Crystal & System & Functional & Remark & Result \\
\hline
dissociation of adsorbed BH2Br into adsorbed BH2 and Br on Mo(111) & - & harmonic transition-state theory on rev-vdW-DF2 & this method missed its lab check on barriers; no saddle, as the path falls straight to the products; a reactant or product has no intact minimum & log10(k_rev/s⁻¹) at 300 °C, per site at unit coverages -2.5 \\
cubic diamond (carbon) & Cu substitutional, M_tot = 2 μ_B at q = -1, M_tot = 1 μ_B at q = -2 & HSE06 & such values missed their lab check & ΔE_rel at q = -1, initial geometry q = -2 0.15 eV; dimensionless Huang–Rhys coupling constant S for the defect relaxing in charge state -1 from its charge -2 geometry 3.2; energy of the effective phonon mode at charge -1, 1D configuration coordinate for the -1/-2 transition 48 meV; ΔE_rel at q = -2, initial geometry q = -1 0.14 eV; dimensionless Huang–Rhys coupling constant S for the defect relaxing in charge state -2 from its charge -1 geometry 2.8; energy of the effective phonon mode at charge -2, 1D configuration coordinate for the -1/-2 transition 50 meV \\
amorphous In-Ga-Zn oxide (In:Ga:Zn = 2:2:1) & Ga atom (bonded to 4 O at 1.80 to 1.89 Å) (the lower in coupling of 2 such), defect-free, quenched sample 4 & r2SCAN with semicore states & such values missed their lab check; a learned potential made the glass & ⁷¹Ga quadrupole coupling constant (C_Q) -18.5 MHz \\
gaseous SrH2 & name: strontium dihydride & ωB97M-V without VV10//ωB97X-D3(BJ) & - & permanent electric dipole moment 5.64 D \\